First-principles data

* Mn2FeTaO6 (R3, #146): r2SCAN+U computed electronic band gap 1.90 eV
* PrOs2B2 (Fddd, #70): r2SCAN mass density 11.86 g/cm3, energy relative to the most stable decomposition products -54 meV per atom, electronic density of states at the Fermi level N(EF) 0.36 per eV per atom
* CaCoSi(001) surface (P4/nmm, #129), nonmagnetic calculation: PBE surface energy per unit area 0.42 J m⁻²
* Li4AsCl (I4_1/a, #88): r2SCAN mass density 2.02 g/cm3, energy relative to the most stable decomposition products 67 meV per atom, cohesion energy 2.92 eV/atom